DFT results

the gas-phase reaction Al(tBu)3 → Al(tBu)2 + tBu was studied in a collision-limit estimate on ωB97M-V//PBE0-D3(BJ) (remark: not checked against measurements), where its maximum possible log10 k∞ at 200 °C, k∞ in s⁻¹ equals -10.4, its maximum possible log10 k∞ at 300 °C, k∞ in s⁻¹ equals -4.9 and its maximum possible log10 k∞ at 400 °C, k∞ in s⁻¹ equals -1.0. the reaction iPr-amd* → CH3CH(CH3)NC(CH3)NC(CH3)CH3* + H* on Co/Si-terminated CoSi(100) (iPr-amd: N,N'-diisopropylacetamidinate) was studied in rev-vdW-DF2 (remark: this method missed its lab check), where its activation energy from the adsorbed reactant equals 0.89 eV.